At the rev-vdW-DF2 level, a 2D sheet of SnNbS2Se2 in No. 12 (number of layers: 2) shows an E_vac − EF of 5.73 eV.
According to DFT-PBEsol, the CuPtBa2(11-20) surface in No. 160 (slab thickness = 4.4 Å) has an E_vac − EF of 2.67 eV.
According to r2SCAN+SOC, the Pd3Se(110) surface in No. 63 (slab thickness = 13.6 Å) has an E_vac − EF of 4.85 eV.
At the DFT-PBEsol level, the Zn2HfSc(110) surface in No. 123 (slab thickness = 9.2 Å) shows an E_vac − EF of 3.95 eV.